DFT results

a free-standing (101) film of 8 cation layers cut from polar orthorhombic (Pca21) HfO2 (polar axis c, with 5 H2O taken up on each face per 36 Å² cell) was studied in r2SCAN+rVV10 (remark: not checked against measurements), where its parent-crystal ΔE vs. bulk monoclinic (P21/c) equals 44.8 meV per cation.
Sn substituting for Cu at the (211) twin boundary in θ-CuAl2 (solute coverage of one atom per 0.74 nm²) was studied in DFT-r2SCAN (remark: not checked against measurements; a lower, rearranged form isn't counted), where its lowest segregation energy, referenced to a substitutional site in bulk CuAl2 (negative values favour segregation) equals -0.38 eV.